Computed values

| crystal | space group | system | method | remark | result |
|---|---|---|---|---|---|
| Ta5Pd | Cmmm | - | PET-MAD-S 1.6 (machine-learned potential) | - | lowest zone-centre optic mode frequency (negative when imaginary) 77.18 1/cm |
| Bi2InS4Cl(010) | C2/m | 5.8 Å film | PBEsol | - | electron affinity (EA) 4.37 eV |
| GdAgSi | P-62m | - | HSE06 | - | N(E) within ~0.4 eV of EF 0.144 states/eV per atom; electron spin polarization in an energy window around EF 1.81 %; maximum local spin moment 7.087 μB |
| MgSc5Ni4(110) | P4/mmm | 4.5 Å film | HISS | doubtful: it includes the strain energy of another functional's geometry | specific surface energy 1.22 J/m^2 |
| AuSn2Sb | R-3m | (10-10) surface, 7.3 Å film | PBEsol | - | mean nearest-neighbour distance 2.785 Å; height difference between the highest and lowest nuclei in the film 8.242 Å; shortest interatomic distance d_min 2.728 Å |
| CaV2O4 | I41/amd | Ti substituting for V, 1 in 8 | r²SCAN | - | theoretical HOMO-LUMO gap 0.000 eV |
| Ba2ZnO3 | C2/c | point defect Rb_Ba (site 1 of 2), 1 in 8 | r²SCAN | - | lattice constant a 5.770 Å; cell length b 11.46 Å; cell length c 12.71 Å; mean distance between the dopant and its 6 nearest neighbours 2.918 Å; per-atom volume change ΔV/V0 0.411 % |
| SnTe5 | Cmcm | - | PET-OMat-S (machine-learned potential) | doubtful: it includes the strain energy of another functional's geometry | ΔHf 0.05 eV/atom |